DFT results

Calculations on B<sub>6</sub>O (hexaboron monoxide) [R-3m] with r²SCAN yield a net magnetic moment of 0.00 μB/atom.
Calculations on GaIr<sub>2</sub>La<sub>2</sub> [C2/c] with r²SCAN yield a net magnetic moment of 0.00 μB/atom.
Calculations on Sc<sub>2</sub>YLaTe<sub>6</sub> [P2<sub>1</sub>/m] with r2SCAN+rVV10 yield a net magnetic moment of 0.00 μB/atom.
Calculations on LaPd2As [Pnma] with r²SCAN yield a net magnetic moment of 0.00 μB/atom.
Calculations on CuAlTeS [Cc] with r²SCAN yield a net magnetic moment of 0.00 μB/atom.
Calculations on RuHf<sub>4</sub>Sr<sub>23</sub>O<sub>32</sub> [Cmmm] with r²SCAN yield a net magnetic moment of 0.00 μB/atom.
With r2SCAN+rVV10, we obtain for Ce<sub>4</sub>Te<sub>3</sub>S<sub>4</sub> [C2] (remark: the magnetic order is undecided) a net magnetic moment of 0.00 μB/atom.
Calculations on Gd3Hg5 [Cmcm] with r²SCAN (remark: the magnetic order is undecided) yield a net magnetic moment of 0.00 μB/atom.